Computed values

| Formula | Space group | System | Method | Bandgap of the HSE06 calculation used as input to G0W0 [eV] |
|---|---|---|---|---|
| TlMnF6 | P-1 | - | DFT (HSE06) | 3.24 |
| SrNi4O8 | R-3m | - | DFT (HSE06) | 1.66 |
| Ti3VO8 | C222 | - | DFT (HSE06) | 2.59 |
| MgMo2O4 | Fd-3m | - | DFT (HSE06) | 2.72 |
| NaFeTi3O8 | Cm | - | DFT (HSE06) | 3.91 |
| YCu2O4 | C2/c | - | DFT (HSE06) | 1.92 |
| Li3FeO3 | Pnma | - | DFT (HSE06) | 4.34 |
| Mn2V3O8 | C2/m | - | DFT (HSE06) | 2.20 |
| CuNi3O4 | Cmmm | - | DFT (HSE06) | 2.42 |
| MnRh2O4 | Fd-3m | - | DFT (HSE06) | 2.72 |
| Li3CrO4 | Pmn2_1 | - | DFT (HSE06) | 2.39 |
| CaVSi2O6 | C2/c | - | DFT (HSE06) | 3.35 |
| Cu(AsF6)F | Imma | - | DFT (HSE06) | 4.99 |
| ZrMoO4 | I4_1/amd | - | DFT (HSE06) | 3.02 |
| MnSiF6 | R-3 | start: HSE06 | DFT (HSE06) | 6.86 |
| franklinite (ZnFe2O4) | - | - | DFT (HSE06) | 2.82 |
| SnVO4 | I4_1md | start: HSE06 | DFT (HSE06) | 2.79 |
| FeSbO2F2 | C2/c | start: HSE06 | DFT (HSE06) | 2.32 |
| spinel Ni2GeO4 | - | - | DFT (HSE06) | 3.90 |
| MgV4O10 | P-1 | - | DFT (HSE06) | 2.60 |
| Mg3FeO4 | C2/m | start: HSE06 | DFT (HSE06) | 2.97 |
| FeTiO3 | Cc | - | DFT (HSE06) | 2.27 |
| CaVO2 | R-3m | - | DFT (HSE06) | 3.37 |
| InVO3 | Pnma | - | DFT (HSE06) | 2.01 |